First-principles data

DFT (r2SCAN) gives intermetallic MnNi3 in I4/mmm, no. 139 (remark: not the ground state) a density of electronic states g(E) within roughly 0.2 eV on either side of the Fermi level of 0.889 states/eV per atom, a Fermi velocity averaged over the Fermi surface of 2.543 10⁵ m/s, a spin polarization near EF of -62.64 % and a largest on-site spin moment of 3.493 μB. In experiments on MnNi3 (Pm-3m), the ordered moment is 3.18 μB (powder, for Mn, ordered, W = 0.905, neutron diffraction).

DFT (r2SCAN) gives the (10-10) face of intermetallic Sr2Ag3In6 in P-62m, no. 189 (7.3 Å film) a workfunction of 3.34 eV.